First-principles data

When PtPd<sub>3</sub>CoFe<sub>5</sub> [Pmm2] is calculated with r2SCAN+rVV10, the density of states within about 0.4 eV of the Fermi energy is 0.711 states/eV per atom, the spin polarisation near the Fermi level is -65.41 % and the largest atomic spin magnetic moment is 3.314 μ_B.

We ran BEEF-vdW on Ga substituting for Ni in NiAl3 [Pnma] (1 in 8) and found that its density of states within about 0.4 eV of the Fermi energy is 0.276 states/eV per atom.